DFT results

| compound | symmetry | method | N 2p electron count per atom (filled states) | VBM-referenced center of mass of the occupied N 2p partial DOS [eV] | Br 4p electron count per atom (filled states) | VBM-referenced center of mass of the occupied Br 4p partial DOS [eV] |
|---|---|---|---|---|---|---|
| C6H8BrN3O2 | #14 | r2SCAN+rVV10 | 2.9 | -5.24 | 5.1 | -1.65 |